Calculated properties

tetragonal TiNbGe (P4/nmm); r2SCAN; volume: 16.4 Å³ per atom
tetragonal Eu2BiO4Cl (P4mm); r2SCAN+rVV10; density: 7.57 g/cm³; energy above competing phases: 20 meV/atom; cohesive energy: 5.10 eV/atom; states at Fermi level: 0.18 per eV per atom
trigonal Ba2PdBr2 (P-3m1); optB86b-vdW; volume: 36.1 Å³ per atom
orthorhombic Rb2HfOF4 (Pnma); r2SCAN+rVV10; volume: 17.3 Å³ per atom
tetragonal PbTiO3 (P4mm); vdW-DF-cx; density: 8.05 g/cm³; energy above competing phases: -51 meV/atom [expt.: density 7.95 g/cm³ (tetragonal, single crystal, 293 K)]
β-VTeO4 (P21/c); r2SCAN+U (remark: the magnetic order is undecided); net moment: 0.17 μB per atom
beta-LiPb (Pm-3m); PBE; energy of formation: -0.28 eV per atom [expt.: formation enthalpy -61.2 kJ/mol (β-brass type, 298 K)]
orthorhombic CuHS (P2_12_12_1); PBE; density: 3.34 g/cm³; energy above competing phases: -14 meV/atom; cohesive energy: 3.12 eV/atom
trigonal Gd2SnI2 (P-3m1); r2SCAN+rVV10; density: 6.34 g/cm³; energy above competing phases: -19 meV/atom; cohesive energy: 4.27 eV/atom
tetragonal MgZn2MnTe4 (I-42m); r2SCAN+rVV10; energy of formation: -0.64 eV per atom
tetragonal Ca5Pd2N6 (I4/mmm); PBE; energy of formation: -0.48 eV per atom
cubic Li9Al4As7 (F-43m); r2SCAN; volume: 20.1 Å³ per atom
monoclinic C2NS2Cl3 (P2_1/m); r2SCAN+rVV10; net moment: 0.00 μB per atom
SrRuVO5 (C2/c); r2SCAN; net moment: 0.12 μB per atom
orthorhombic PtTaTe5 (Cmcm); r2SCAN+rVV10; net moment: 0.00 μB per atom
monoclinic SCl8 (Cm); rev-vdW-DF2; density: 2.01 g/cm³; energy above competing phases: 27 meV/atom